Computed values

Ge2RuNbO6 (space group R3) / rVV10 / DOS near E$_{F}$ (about ±0.2 eV): 0.446 states/eV per atom / spin polarization near the Fermi level: -65.72 % / maximum local spin moment: 0.587 μB
Sr$_{2}$RuGaN (space group P4/mmm) / r2SCAN / ρ × λ parallel to the c axis: 14.91 10⁻¹⁶ Ω m²
NbNiSn (space group F-43m) / r2SCAN (remark: without LO-TO splitting) / highest optical phonon frequency at Γ: 219 cm-1
platinum monosilicide (space group Pm-3m), lattice fixed to that of RuSi / PET-MAD-S 1.6 (machine-learned potential) (remark: without LO-TO splitting) / highest optical phonon frequency at Γ: 248 cm-1
Ac4N2SeO2 (space group C2/m) / TM / m$_{h}$* (harmonic average over directions): 0.775 m0
MgCuP (space group P6$_{3}$mc) / PBEsol / electron effective mass: 0.34 m0
FeCo$_{3}$Ni$_{2}$ (space group P2/m) / PET-OMat-S (machine-learned potential) / incompressibility: 175 GPa
LuSc$_{3}$C$_{2}$Cl$_{4}$ (space group Pm) / r2SCAN+D3(BJ) / mean separation ⟨d⟩ between lutetium and its 6 closest neighbors: 2.518 Å / mean separation ⟨d⟩ between scandium and its 6 closest neighbors: 2.470 Å
TiTaAu (space group P4/nmm) / SevenNet-0 (machine-learned potential) / average volume per atom: 18 Å³ per atom
Ga$_{3}$AlP$_{2}$Bi$_{2}$ (space group R3m) / HSE06 / computed band-gap energy: 0.0 eV
K$_{2}$ScSbTe$_{3}$S (space group Pm), -2.4% [001] uniaxial strain / r2SCAN+D3(BJ)-ATM / computed minimum direct energy gap: 1.707 eV
Cu2SiS2Se (space group Imm2) / PET-MAD-S 1.6 (machine-learned potential) (remark: without LO-TO splitting) / highest optical phonon frequency at Γ: 523 cm-1
CaPd2AsP3 (space group Imm2), +2.4% biaxial strain in the (001) plane / PBEsol / min. optical phonon freq. at Γ (imag. as negative): 16.78 cm-1
MoAu$_{5}$ (space group Cmmm) / LDA (remark: not the ground state) / net magnetic moment μ: 0.1 μ_B/atom
ZrTiAu (space group I4mm), on the lattice of ZrTiPd / LDA (remark: doubtful: the average over energy may be far from the value at the Fermi level itself, and can even change the other way) / DOS near E$_{F}$ (about ±0.2 eV): 0.677 states/eV per atom
TiNbRu2 (space group P4/mmm), +1.2% shear strain between [100] and [001] / HSE06 (remark: without LO-TO splitting) / highest optical phonon frequency at Γ: 267 cm-1